First-principles data

Calculations on Nb [#70] with PET-OMAD-S (machine-learned potential) (remark: without LO-TO splitting) yield a highest Γ-point phonon frequency of 205 cm^-1.

Calculations on CaYAgGa [#216] with PET-MAD-S 1.6 (machine-learned potential) (remark: without LO-TO splitting) yield a highest Γ-point phonon frequency of 192 cm^-1.

With MACE-MPA-0 (machine-learned potential), we obtain for Mg₃InGe₈ [#166] (remark: without LO-TO splitting) a highest Γ-point phonon frequency of 215 cm^-1.

Calculations on Zr₂Fe₂Al [#71] (uniaxial [100] strain of -3%) with HSE06 (remark: without LO-TO splitting) yield a highest Γ-point phonon frequency of 344 cm^-1.

With PET-OMat-S (machine-learned potential), we obtain for LuAl₂Si₂ [#164] (biaxial ε∥ = +1.6%, (0001) plane) (remark: without LO-TO splitting) a highest Γ-point phonon frequency of 354 cm^-1.

With r²SCAN, we obtain for AlW₄ [#87] (remark: without LO-TO splitting) a highest Γ-point phonon frequency of 317 cm^-1.

Calculations on Pb3CdSe4 [R-3m] with r²SCAN (remark: without LO-TO splitting) yield a highest Γ-point phonon frequency of 156 cm^-1.

Calculations on ordered Sc₀.₄In₀.₂Al₀.₄N [#160] with PET-OMAD-S (machine-learned potential) (remark: without LO-TO splitting) yield a highest Γ-point phonon frequency of 709 cm^-1.